Simulation summary

compound, space group, case, functional, remark, principal component of A(¹⁷O) with the smallest absolute value [MHz], ¹⁷O principal hyperfine coupling constant (middle by magnitude) [MHz], oxygen-17 hyperfine interaction tensor eigenvalue farthest from zero [MHz], core contribution to the ¹⁷O Fermi contact term [MHz]
monoclinic ZrO2, P2_1/c, "complex formed by substitutional yttrium on the zirconium site and substitutional magnesium on the zirconium site, charge 0, spin 1/2, about C1 symmetry, nucleus: O with 3 Zr at 2.06 to 2.16 Å, 3.33 Å from the atom with the most spin", HSE, -, -1.99, -2.11, -34.7, 9.17
HfZrO4, Pc, "La on Zr's site next to Y on Zr's site, polar orthorhombic phase, Hf and Zr in alternate (001) planes, charge -1, spin 1/2, about C1 symmetry, nucleus: O with 1 Hf at 2.06 Å, 1 O at 2.12 Å, 1 Y at 2.23 Å and 1 La at 2.29 Å, with the most spin", HSE, this charge is never the stable one, 30.5, 31.8, -238, 77.0
monoclinic HfO2, P2_1/c, "complex formed by substitutional zirconium on the hafnium site and substitutional yttrium on the hafnium site, charge +1, spin 1, about C1 symmetry, nucleus: O with 3 Hf at 2.08 to 2.36 Å and 1 O at 2.27 Å, 2.67 Å from the atom with the most spin", HSE, -, -6.93, 8.67, -101, 35.5
α-Al2O3, R-3c, "C on Al's site next to Y on Al's site, charge 0, spin 1/2, about C1 symmetry, nucleus: O with 1 C at 1.38 Å and 3 Al at 1.95 to 2.18 Å, 1.38 Å from the atom with the most spin", HSE, -, 0.75, -1.90, -40.8, 8.11
cubic Y2O3, Ia-3, "complex formed by substitutional aluminum on the yttrium site and substitutional aluminum on the yttrium site, charge -1, spin 1/2, on the Y site with 6 O at a mean 2.28 Å and the Y site with 6 O at a mean 2.28 Å, about C1 symmetry, nucleus: O with 4 Y at 2.23 to 2.35 Å, 4.47 Å from the atom with the most spin", HSE, -, -11.6, -11.9, -22.5, 2.29
rutile TiO2, P42/mnm, "Pt on Ti's site, charge +1, spin 1/2, about C1 symmetry, nucleus: O with 3 Ti at 1.92 to 2.05 Å, 2.77 Å from the atom with the most spin", HSE, -, 0.73, 0.82, -6.94, 2.09